Calculated properties

BaCu2Al9 (I41/amd) | DFT (r2SCAN) | DOS at E_F: 0.35 per eV per atom
rhombohedral YSc₂MgPt₄ (No. 166) | DFT (r2SCAN) | DOS at E_F: 0.56 per eV per atom